Computed values

1. 2H-AsGa, +1% biaxial strain in the (10-10) plane: PBEsol+D3 computed band gap 0.29 eV; vs experimental value: unstrained AsGa (zincblende, F-43m): band gap 1.43 eV
2. Ba2O6TiZr (#225), started as R3m: MACE-MPA-0+D3(BJ) (machine-learned potential) formation energy -3.39 eV/atom
3. Ge2Ni2Pt3Si3 (#65), at 8 GPa: PBE+D3(BJ) density of states within about 0.2 eV of the Fermi level 0.414 states/eV per atom
4. wurtzite CdSe (#186), +1% uniaxial strain along [0001]: DFT (PBEsol) lattice constant a 4.295 Å, lattice constant c 7.100 Å, density 5.605 g/cm³, mean distance to the nearest neighbour 2.638 Å, shortest distance from Se to its first shell of neighbours 2.638 Å, longest distance from Se to its first shell of neighbours 2.648 Å; vs experimental value: unstrained CdSe (P63mc): a = 6.05 Å; unstrained CdSe (wurtzite, P63mc): density 5.6738 g/cm³ (298 K, X-ray density)
5. BiHf2NaO6 (#123): SevenNet-0+D3(BJ) (machine-learned potential) formation energy -2.69 eV/atom
6. N2PSbSr6 (#123): PET-OMat-S (machine-learned potential) bulk modulus 47 GPa
7. Ba2O6SnZr (#123): DFT (PBE) (remark: without LO-TO splitting) highest zone-center phonon frequency 711 cm-1
8. HfZr5N6 (P-6m2): DFT (PBE) formation energy -1.72 eV/atom
9. CHf2N3Zr2 (#44), +1% biaxial strain in the (010) plane: PET-OMAD-S (machine-learned potential) volume 12.0 Å³/atom
10. CoFeNi2 (#225): DFT (r2SCAN) net magnetic moment 1.58 μB/atom
11. BiS2Tl (#166), at 4 GPa: PW91 computed band gap 0.26 eV; vs experimental value: BiS2Tl (R-3m) at ambient pressure: band gap 0.4 eV
12. CdO2SeTi (#123): DFT (r2SCAN) density of states within about 0.2 eV of the Fermi level 0.118 states/eV per atom
13. NbSe4Ti (#115): DFT (PBE) volume 21.9 Å³/atom
14. AlIn2N4Sc (#8), on the lattice of In2GaAlN4: vdW-DF2 computed band gap 1.58 eV
15. N3Ti2Zr (#71), +0.5% biaxial strain in the (001) plane: DFT (r2SCAN) volume 10.5 Å³/atom
16. Cd2HgSe3 (#119), on the lattice of Cd2HgS3: vdW-DF-cx computed band gap 0.40 eV